First-principles data

compound, space group, functional, result
titanium(III) phosphide, P6_3/mmc, DFT-PBEsol, logarithmic average phonon frequency ω_log 28.9 meV; λ⟨ω²⟩ 187 meV²; thermodynamic critical field Hc at 0 K 0 mT
In2PdTe3, R-3m, DFT-PBEsol, logarithmic average phonon frequency ω_log 7.8 meV; defect-free London length λL 51 nm; coherence length ξ of the defect-free superconductor 283 nm; superconducting gap anisotropy on the Fermi surface 37 %; λ⟨ω²⟩ 65 meV²
B2 MgSc, -, DFT-PBEsol, logarithmic average phonon frequency ω_log 16.4 meV; λ⟨ω²⟩ 136 meV²
Cu2GaSr, R-3m, DFT-PBEsol, logarithmic average phonon frequency ω_log 10.0 meV; defect-free London length λL 40 nm; coherence length ξ of the defect-free superconductor 2789 nm; λ⟨ω²⟩ 65 meV²
CdHgPb3, I4mm, DFT-PBEsol, logarithmic average phonon frequency ω_log 4.1 meV; defect-free London length λL 39 nm; coherence length ξ of the defect-free superconductor 184 nm; superconducting gap anisotropy on the Fermi surface 29 %; λ⟨ω²⟩ 36 meV²; thermodynamic critical field Hc at 0 K 32 mT
SbSnTh, P4/nmm, DFT-PBEsol, logarithmic average phonon frequency ω_log 9.8 meV; defect-free London length λL 54 nm; coherence length ξ of the defect-free superconductor 861 nm; λ⟨ω²⟩ 62 meV²
PbTeTh, P4/nmm, DFT-PBEsol, logarithmic average phonon frequency ω_log 9.9 meV; λ⟨ω²⟩ 22 meV²
In3Te4Y, Pm-3m, DFT-PBEsol, logarithmic average phonon frequency ω_log 7.4 meV; defect-free London length λL 61 nm; coherence length ξ of the defect-free superconductor 606 nm; superconducting gap anisotropy on the Fermi surface 38 %; λ⟨ω²⟩ 48 meV²
BaCuS2, P4/nmm, DFT-PBEsol, logarithmic average phonon frequency ω_log 15.9 meV; λ⟨ω²⟩ 127 meV²
Lu4RuOs, P4/mmm, DFT-PBEsol, logarithmic average phonon frequency ω_log 10.5 meV; λ⟨ω²⟩ 23 meV²
B2 thorium monotelluride, -, DFT-PBEsol, logarithmic average phonon frequency ω_log 12.2 meV; λ⟨ω²⟩ 18 meV²
TiZn7, Fm-3m, DFT-PBEsol, logarithmic average phonon frequency ω_log 13.2 meV; defect-free London length λL 45 nm; coherence length ξ of the defect-free superconductor 741 nm; λ⟨ω²⟩ 131 meV²
H6TcY2, Fm-3m, DFT-PBEsol, logarithmic average phonon frequency ω_log 16.3 meV; defect-free London length λL 105 nm; coherence length ξ of the defect-free superconductor 5 nm; superconducting gap anisotropy on the Fermi surface 30 %; λ⟨ω²⟩ 1895 meV²
Ba2CdPd, Amm2, DFT-PBEsol, logarithmic average phonon frequency ω_log 5.8 meV; defect-free London length λL 74 nm; coherence length ξ of the defect-free superconductor 2903 nm; λ⟨ω²⟩ 22 meV²
Ca3In4Pd4, I-43m, DFT-PBEsol, logarithmic average phonon frequency ω_log 6.3 meV; λ⟨ω²⟩ 33 meV²
AgBaBiIn2, I4mm, DFT-PBEsol, logarithmic average phonon frequency ω_log 6.0 meV; defect-free London length λL 79 nm; coherence length ξ of the defect-free superconductor 532 nm; λ⟨ω²⟩ 39 meV²
RhSnY, P-62m, DFT-PBEsol, logarithmic average phonon frequency ω_log 8.4 meV; defect-free London length λL 74 nm; coherence length ξ of the defect-free superconductor 359 nm; superconducting gap anisotropy on the Fermi surface 253 %; λ⟨ω²⟩ 91 meV²
LuPtSn, P-62m, DFT-PBEsol, logarithmic average phonon frequency ω_log 7.7 meV; λ⟨ω²⟩ 32 meV²
Bi2Pd, Pa-3, DFT-PBEsol, logarithmic average phonon frequency ω_log 6.9 meV; defect-free London length λL 61 nm; coherence length ξ of the defect-free superconductor 1987 nm; λ⟨ω²⟩ 40 meV²
LaY, P6_3/mmc, DFT-PBEsol, logarithmic average phonon frequency ω_log 9.2 meV; defect-free London length λL 73 nm; coherence length ξ of the defect-free superconductor 62 nm; superconducting gap anisotropy on the Fermi surface 42 %; λ⟨ω²⟩ 87 meV²
Heusler Au2InZr, Fm-3m, DFT-PBEsol, logarithmic average phonon frequency ω_log 7.1 meV; defect-free London length λL 46 nm; coherence length ξ of the defect-free superconductor 1358 nm; λ⟨ω²⟩ 49 meV²
Ga3LaPt, I4mm, DFT-PBEsol, logarithmic average phonon frequency ω_log 11.0 meV; defect-free London length λL 54 nm; coherence length ξ of the defect-free superconductor 644 nm; λ⟨ω²⟩ 94 meV²
BaBiPbRh, Cmcm, DFT-PBEsol, logarithmic average phonon frequency ω_log 5.9 meV; defect-free London length λL 77 nm; coherence length ξ of the defect-free superconductor 577 nm; λ⟨ω²⟩ 42 meV²
hafnium monophosphide, Fm-3m, DFT-PBEsol, logarithmic average phonon frequency ω_log 13.0 meV; defect-free London length λL 36 nm; coherence length ξ of the defect-free superconductor 226 nm; superconducting gap anisotropy on the Fermi surface 58 %; λ⟨ω²⟩ 249 meV²; thermodynamic critical field Hc at 0 K 31 mT
Hg2LaNi, Cmcm, DFT-PBEsol, logarithmic average phonon frequency ω_log 9.7 meV; λ⟨ω²⟩ 41 meV²
GaGePd, F-43m, DFT-PBEsol, logarithmic average phonon frequency ω_log 10.0 meV; defect-free London length λL 35 nm; coherence length ξ of the defect-free superconductor 436 nm; superconducting gap anisotropy on the Fermi surface 45 %; λ⟨ω²⟩ 120 meV²
Al5Ba, P6/mmm, DFT-PBEsol, logarithmic average phonon frequency ω_log 17.3 meV; defect-free London length λL 43 nm; coherence length ξ of the defect-free superconductor 866 nm; λ⟨ω²⟩ 242 meV²
RuB2-type osmium diboride, -, DFT-PBEsol, logarithmic average phonon frequency ω_log 21.6 meV; defect-free London length λL 52 nm; coherence length ξ of the defect-free superconductor 580 nm; superconducting gap anisotropy on the Fermi surface 41 %; λ⟨ω²⟩ 703 meV²
SbSe2, P-3m1, DFT-PBEsol, logarithmic average phonon frequency ω_log 7.3 meV; defect-free London length λL 60 nm; coherence length ξ of the defect-free superconductor 53 nm; superconducting gap anisotropy on the Fermi surface 39 %; λ⟨ω²⟩ 137 meV²
Ta2W, I4/mmm, DFT-PBEsol, logarithmic average phonon frequency ω_log 13.7 meV; defect-free London length λL 34 nm; coherence length ξ of the defect-free superconductor 369 nm; superconducting gap anisotropy on the Fermi surface 61 %; λ⟨ω²⟩ 142 meV²
IrLiSc2, Fm-3m, DFT-PBEsol, logarithmic average phonon frequency ω_log 19.1 meV; λ⟨ω²⟩ 186 meV²
In3La, Pm-3m, DFT-PBEsol, logarithmic average phonon frequency ω_log 10.2 meV; defect-free London length λL 41 nm; coherence length ξ of the defect-free superconductor 1195 nm; λ⟨ω²⟩ 65 meV²